First-principles data

GaN(0001) with 0.75 ML F (relative to top-layer Ga), top Ga atom (originally bonded to 3 N and 3 F) carrying 1 H (the surface has 1 F fewer), 1.40 nm² surface cell by r2SCAN+rVV10 (remark: the polar slab has an unscreened field) -> Bader charge of the Ga atom 1.49 e, outward displacement of the Ga atom 0.05 Å, length of the Ga atom's shortest bond to the surface 1.97 Å, number of the Ga atom's remaining bonds to the surface 3
five-coordinate site of GaF3(01-12), top Ga atom (originally bonded to 5 F) carrying 1 THF, 2.01 nm² surface cell by r2SCAN+rVV10 -> Bader charge of the Ga atom 2.23 e, total Bader charge of the ligands 0.15 e, outward displacement of the Ga atom 0.29 Å, length of the Ga atom's shortest bond to the surface 1.88 Å, number of the Ga atom's remaining bonds to the surface 5